Computed values

Compound	Space group	Case	Functional	Remark	Result	experiment
tantalum zirconium molybdenum boride TaZr2MoB8	Pmmm	-	PBEsol	-	theoretical density 8.022 g/cc; average distance from each atom to its closest neighbor 2.016 Å; lattice constant a 3.113 Å; length of lattice vector b 5.385 Å; length of lattice vector c 6.740 Å; avg. NN distance at the Ta site (12 neighbors) 2.420 Å	-
ordered Ga0.5Sc0.5N	P4/mmm	using the GaAlN2 cell parameters	LDA	-	calculated bandgap energy 0.0 eV	-
niobium titanium tungsten oxide Nb2TiWO8	Cm	+1.5% strain applied along the [001] axis	PBEsol	doubtful	total energy per atom referenced to zero strain 1.160 meV/atom	-
SnGeSeTe	R3m	-	PBE	-	calculated lowest direct band-gap energy E_dir 0.241 eV	-
ZrSi3O8	P-4m2	-	PBEsol	-	cell volume per atom 20 A^3/atom	-
ordered Ge0.5Si4.5C	Cm	(010)-plane biaxial strain: -1.5%	r2SCAN	-	cell volume per atom 16 A^3/atom	-
gray tin (elemental tin)	-	-	LDA	doubtful	electronic DOS in a window of about ±0.2 eV centered on the Fermi energy 0.102 states/eV per atom	-
ordered Sn0.5Ge0.5O2	Cmmm	-	GW (G0W0@LDA)	-	calculated lowest direct band-gap energy E_dir 2.344 eV	-
Ca-Y-Sn compound Ca3Y3Sn2	Pmmm	using the Ca3La3Sn2 cell parameters	PBEsol	-	electronic DOS in a window of about ±0.2 eV centered on the Fermi energy 1.089 states/eV per atom	-
BaSrTi2O6 (BST 50/50)	P4/mmm	-	PBEsol+U	-	effective mass of electrons 0.64 m0	-
NaCl (table salt)	-	-3% strain applied along the [111] axis	HSE06@PBE	-	calculated lowest direct band-gap energy E_dir 6.431 eV	unstrained NaCl (Fm-3m): band gap = 9.1 eV
AgBaLaTeO6	F-43m	-	r2SCAN+D4	without LO-TO splitting	top zone-centre optical mode 707 cm^-1	-
BaI2 (barium diiodide)	P-62m	-	PBE+D3(BJ)	-	theoretical density 5.285 g/cc; average distance from each atom to its closest neighbor 3.533 Å; lattice constant a 9.116 Å; length of lattice vector c 5.123 Å; min. NN distance for Ba 3.439 Å	a = 9.147, c = 5.173 Å (anti-Fe2P type, powder, high-pressure form); BaI2 (Pnma): density = 5.15 g/cm³ (printed as specific gravity)
CdGeCl6	-	2D slab	PBE	-	ionization energy 7.8 eV	-
gadolinium gallium aluminum oxide Gd2GaAlO6	Cm	-	LAK	-	maximum spin magnetic moment on a single atom 6.700 μ_B	-
indium gallium aluminum phosphide In2Ga2AlP5	C2	chemically ordered, C2	GFN1-xTB (tight binding)	-	incompressibility 72 GPa	-
Na12Au2CuAgO8	Amm2	-	PBE	-	formation energy from the elements -1.1 eV atom⁻¹	-
3C-carborundum	F-43m	(111)-plane biaxial strain: +3%	PBEsol	-	total (electronic + ionic) dielectric constant 11	unstrained SiC (3C, F-43m): static permittivity = 9.7 (298 K)
NaCuMgTe2	P-4m2	-	PBE+D3(BJ)+SOC	-	hole eff. mass (directional harmonic avg.) 0.301 m0	-
ScLuO3	P3m1	+1.6% biaxial strain in the (0001) plane	PBEsol	-	total energy per atom referenced to zero strain 5.513 meV/atom; average of the two in-plane principal stresses (tension taken as positive) 4.874 GPa	-
LiAlI4 (lithium aluminum iodide)	P21/m	-	PBE+D3(BJ)	-	cell volume per atom 37 A^3/atom	-
ordered Hf0.5Ti0.5N	P4/mmm	using the HfZrN2 cell parameters	PBE	-	Debye temperature from elastic constants 544.7 K	-
potassium palladium oxide K2PdO2	Immm	using the Ag2PdO2 cell parameters	PBEsol	-	average distance from each atom to its closest neighbor 2.101 Å; avg. NN distance at the K site (2 neighbors) 2.286 Å	-
Hg2Zn4Se3Te3	P3m1	-	SevenNet-l3i5 (machine-learned potential)	-	Hill-averaged shear modulus G_H 15.26 GPa; Young's modulus (Voigt–Reuss–Hill average) 40.85 GPa; elastic tensor component C11 61.27 GPa; elastic tensor component C12 34.45 GPa; elastic tensor component C13 27.35 GPa; elastic tensor component C33 80.02 GPa	-
InGaSSe	Pm	+0.75% strain applied along the [100] axis	SevenNet-l3i5+D3(BJ) (machine-learned potential)	-	total energy per atom referenced to zero strain 0.252 meV/atom; uniaxial stress σ (positive in tension) 0.423 GPa	-
Cs2LiSbCl6	P4/mmm	ordered, space group P4/mmm, 33% unlike pairs	PET-OMat-S+D3(BJ) (machine-learned potential)	-	energy relative to the ordered Fm-3m structure 69.81 meV/atom	-
bismuth titanium tungsten oxide Bi2TiWO8	C2	-	MS2	doubtful: it includes the strain energy of another functional's geometry	formation energy from the elements -2.0 eV atom⁻¹	-
mercury indium aluminum telluride HgInAlTe4	I-4	+2.4% strain applied along the [110] axis	PBE+D3(BJ)	-	calculated bandgap energy 1.0 eV	-
rock-salt scandium monobismuthide	Fm-3m	-	LDA	without LO-TO splitting	top zone-centre optical mode 203 cm^-1	-
ZrSiC2	R3m	+0.75% strain applied along the [0001] axis	r2SCAN	without LO-TO splitting	top zone-centre optical mode 767 cm^-1	-
ordered Mg0.5Zn0.5O	P3m1	(10-10)-plane biaxial strain: -2%	GLLB-SC	-	effective mass of electrons 0.33 m0	-
NaBa2LaTi4O12	P4/mmm	-	PBE	-	formation energy from the elements -3.0 eV atom⁻¹	-